Within PBEsol (partly with r2SCAN force constants) + T-matrix and Boltzmann transport, the Au_i defect in β-Si3N4 (defects of charge +1 at 1×10²⁰ cm⁻³, 300 K, single-mode relaxation time approximation, no scattering by free electrons or holes) (remark: the same calculation in r2SCAN missed its lab check on dopants that give free carriers; the defect's scattering is probably a little low; this method makes the pure crystal's conductivity far too high) is found to have a ν at 50% cumulative κL of 6.2 THz and a mean free path below which phonons carry 50% of the heat of 87 nm.

Within r2SCAN + T-matrix and Boltzmann transport, the F_i defect in GaN (defects of charge +1 at 1×10²⁰ cm⁻³, 300 K, single-mode relaxation time approximation, no scattering by free electrons or holes) (remark: this method missed its lab check on dopants that give free carriers; the defect's scattering is probably a little low; rough, as an atom is too loosely held to be harmonic; its structure depends on the supercell's size) is found to have a ν at 50% cumulative κL of 2.9 THz and a mean free path below which phonons carry 50% of the heat of 270 nm.

The Br_Si defect in Si (charge state +2, 1 unpaired electron, free-carrier scattering neglected, defect concentration 1 × 10²⁰ cm⁻³, T = 300 K, RTA) was studied in r2SCAN + T-matrix and Boltzmann transport (remark: this method missed its lab check on dopants that give free carriers; leaves out scattering by the defect's spin or reorientation; rough, as an atom is too loosely held to be harmonic), where its ν at 50% cumulative κL equals 1.9 THz and its mean free path below which phonons carry 50% of the heat equals 110 nm.

Within PBEsol (partly with r2SCAN force constants) + T-matrix and Boltzmann transport, the Pb_In defect in InAs (defects of charge +1 at 1×10²⁰ cm⁻³, 300 K, single-mode relaxation time approximation, no scattering by free electrons or holes) (remark: the same calculation in r2SCAN missed its lab check on dopants that give free carriers; the defect's scattering is probably a little low; the host's gap nearly or wholly closes in this functional) is found to have a ν at 50% cumulative κL of 0.93 THz and a mean free path below which phonons carry 50% of the heat of 290 nm.

The Fe_i defect in InN (charge state +2, 4 unpaired electrons, free-carrier scattering neglected, defect concentration 1 × 10²⁰ cm⁻³, T = 300 K, RTA) was studied in r2SCAN + T-matrix and Boltzmann transport (remark: this method missed its lab check on dopants that give free carriers; the defect's scattering is probably a little low; leaves out scattering by the defect's spin or reorientation), where its ν at 50% cumulative κL equals 1.4 THz and its mean free path below which phonons carry 50% of the heat equals 550 nm.